First-principles data

LaZnGeF (space group P4/nmm) was studied in DFT (r2SCAN), where its density of states at the Fermi energy equals 0.071 per eV per atom.